{"formula": "the gas-phase dissociation NbCl4(NEtMe) → NbCl3(NEtMe) + Cl", "xc": "PBE0-D3(BJ)//ωB97X-D3(BJ)", "remark": "not checked against measurements", "bond dissociation energy at 0 K [eV]": 3.03}
{"formula": "gas-phase dissociation HfCl3(OEt) → HfCl2(OEt) + Cl", "xc": "CCSD(T)//ωB97X-D3(BJ)", "remark": "not checked against measurements", "bond dissociation energy at 0 K [eV]": 5.28}
{"formula": "gas-phase dissociation CoCp(C2Me2) → Co(C2Me2) + Cp", "case": "C2Me2: 2-butyne", "xc": "r2SCAN-D4//ωB97X-D3(BJ)", "remark": "not checked against measurements; a ground state's spin is unsure", "bond dissociation energy at 0 K [eV]": 4.13}
{"formula": "gas-phase reaction PtF(C5H7O2) → PtF + C5H7O2", "case": "acac: acetylacetonato", "xc": "PBE0-D3(BJ)//ωB97X-D3(BJ)", "remark": "not checked against measurements", "bond dissociation energy at 0 K [eV]": 3.83}
{"formula": "gas-phase dissociation RhCp(NCMe) → RhCp + MeCN", "case": "NCMe: acetonitrile", "xc": "B2GP-PLYP-D3(BJ)//ωB97X-D3(BJ)", "remark": "not checked against measurements", "bond dissociation energy at 0 K [eV]": 1.92}
{"formula": "gas-phase dissociation Ga(SMe)3 → Ga(SMe)2 + SMe", "xc": "CCSD(T)//ωB97X-D3(BJ)", "remark": "not checked against measurements", "bond dissociation energy at 0 K [eV]": 3.42}
{"formula": "gas-phase dissociation SePhCl → SePh + Cl", "xc": "B2GP-PLYP-D3(BJ)//ωB97X-D3(BJ)", "remark": "not checked against measurements", "bond dissociation energy at 0 K [eV]": 2.48}
{"formula": "gas-phase dissociation Sc(NH2)(NEtMe)2 → Sc(NH2)(NEtMe) + NEtMe", "xc": "B2GP-PLYP-D3(BJ)//ωB97X-D3(BJ)", "remark": "not checked against measurements", "bond dissociation energy at 0 K [eV]": 3.79}
{"formula": "gas-phase dissociation AsMe2(tBu) → AsMe(tBu) + CH3", "xc": "PBE0-D3(BJ)//ωB97X-D3(BJ)", "remark": "not checked against measurements", "bond dissociation energy at 0 K [eV]": 2.69}
{"formula": "gas-phase dissociation Cu(MeCp)2 → Cu(MeCp) + MeCp", "xc": "ωB97M-V//ωB97X-D3(BJ)", "remark": "not checked against measurements", "bond dissociation energy at 0 K [eV]": 1.97}
{"formula": "the gas-phase dissociation MnCp(CO)2(NCMe) → MnCp(CO)(NCMe) + CO", "case": "NCMe: acetonitrile", "xc": "ωB97M-V//ωB97X-D3(BJ)", "remark": "not checked against measurements; the double hybrid and the other functionals disagree; a ground state's spin is unsure", "bond dissociation energy at 0 K [eV]": 1.43}
{"formula": "gas-phase dissociation Ru(NH2)(hfac)(CO)2 → Ru(NH2)(hfac)(CO) + CO", "case": "hfac: hexafluoroacetylacetonato", "xc": "ωB97M-V//ωB97X-D3(BJ)", "remark": "not checked against measurements; a ground state's spin is unsure", "bond dissociation energy at 0 K [eV]": 1.32}
{"formula": "gas-phase dissociation 4-MeOC6H4NH2 → C7H8NO (SMILES COc1ccc([NH])cc1) + H", "case": "parent molecule: 4-methoxyaniline", "xc": "CCSD(T)//ωB97X-D3(BJ)", "remark": "not checked against measurements", "bond dissociation energy at 0 K [eV]": 3.74}
{"formula": "vapor-phase Cr(C6H6)(CO)3 splitting into neutral Cr(C6H6)(CO)2 and CO fragments", "xc": "B2GP-PLYP-D3(BJ)//ωB97X-D3(BJ)", "remark": "not checked against measurements; the double hybrid and the other functionals disagree; a ground state's spin is unsure; spin-contaminated", "bond dissociation energy at 0 K [eV]": 3.61}
{"formula": "vapor-phase TiCl4(PH3) splitting into neutral TiCl4 and PH3 fragments", "xc": "CCSD(T)//ωB97X-D3(BJ)", "remark": "not checked against measurements; some of this molecule's thresholds have a large triples correction", "bond dissociation energy at 0 K [eV]": 0.15}
{"formula": "gas-phase dissociation Ni(CO)(PMe3) → Ni(CO) + PMe3", "xc": "CCSD(T)//ωB97X-D3(BJ)", "remark": "not checked against measurements; some of this molecule's thresholds have a large triples correction", "bond dissociation energy at 0 K [eV]": 2.05}